Simulation summary

Q: What does r2SCAN give for Ga6SrZn2 in P4/mmm?
A: The states at the Fermi level is 0.30 per eV per atom.

Q: What does r2SCAN give for Ge5Si2Y4 in P2/m?
A: The elastic constant (C46) is 8.5 GPa.

Task: estimate the r2SCAN result for Au3BaSi in R3m.
Answer: nearest neighbours (Au–Si) 2.43 Å and nearest neighbours (Ba–Au) 3.42 Å

Task: estimate the r2SCAN result for InMgY in P-62m.
Answer: interband ε2 (0.5 eV) 19, interband ε2 (0.75 eV) 33, interband ε2 (1 eV) 42, interband ε2 (1.25 eV) 36, interband ε2 (1.5 eV) 37 and interband ε2 (2 eV) 24

Q: What does r2SCAN give for Fe4Ir3Rh2 in C2/m (remark: metallic, and in good metals electrons carry most of the heat)?
A: The bulk over shear modulus is 2.05, the longitudinal sound speed is 5.34 km/s, the transverse sound speed is 2.90 km/s, the mean sound speed is 3.23 km/s, the Debye temperature is 406 K and the minimum lattice thermal conductivity is 1.1 W/(m K).

Task: estimate the r2SCAN with spin–orbit coupling result for C15H18O3 in C2.
Answer: r2SCAN gap with the coupling 2.24 eV

Q: What does r2SCAN give for Al5Ba2SnSr3 in P-6m2?
A: The bulk modulus is 35 GPa.

Q: What does r2SCAN shifted to the HSE06 gap give for LiO4Re in P-1?
A: The onset of direct absorption at 1 per μm is 5.76 eV, the computed onset above band gap is 0.02 eV, the onset of direct absorption at 10 per μm is 5.84 eV, the direct absorption at 589 nm is 0.00 per μm and the efficiency of an ideal solar cell 0.5 μm thick by direct absorption is 0.0 %.